Computed values

r²SCAN+rVV10 predicts that Pt4Cu3Al [#139] has a calculated band gap of 0.0 eV.
r²SCAN-L gives CdY2Cu2 [#127] a calculated band gap of 0.0 eV.
r²SCAN+rVV10 predicts that PtIn2 [#140] (on the lattice of RhIn2) has a calculated band gap of 0.0 eV.
optB88-vdW predicts that ZrTaSn2S8 [P2/m] (+1.2% biaxial strain in the (100) plane) has a calculated band gap of 0.0 eV.
DFT (r2SCAN) predicts that PbCoS2 [#129] (spins alternating (100) planes) has a calculated band gap of 0.0 eV.
MS-PBEl predicts that LiPtPd2 [P4/mmm] has a calculated band gap of 0.0 eV.
DFT (r2SCAN) gives Co3NiAl2 [#8] a calculated band gap of 0.0 eV.
hybrid DFT (HSE06) predicts that Li2V2SeTe3 [#156] (at 4 GPa) has a calculated band gap of 0.4 eV.
HSEsol+SOC predicts that La4CoAg2 [C2/m] (at 6 GPa) has a calculated band gap of 0.0 eV.
HSE06@PBE predicts that Ga4Al2P3As3 [#6] (+2.4% uniaxial strain along [100]) has a calculated band gap of 1.7 eV.
DFT-PBEsol gives Sc3FeO6 [Cmc21] (no spin) a calculated band gap of 0.0 eV.
Measurements on unstrained SiO2 (phase not stated) find a band gap of 9.0 eV (300 K). DFT (r2SCAN) gives β-cristobalite SiO2 [#122] (+4.5% shear strain between [100] and [001]) a calculated band gap of 6.4 eV.
HSE06+D3(BJ) predicts that CH4N2Te [P21212] has a calculated band gap of 2.9 eV.
TPSS gives ordered GaP0.875Sb0.125 [#121] (+1.6% biaxial strain in the (001) plane) a calculated band gap of 1.2 eV.
CAM-B3LYP gives Cs2NaLi2Br5 [#2] a calculated band gap of 8.4 eV.
DFT (r2SCAN) gives LiN3 [#166] (+1.12% shear strain between [0001] and [1-100]) a calculated band gap of 4.0 eV.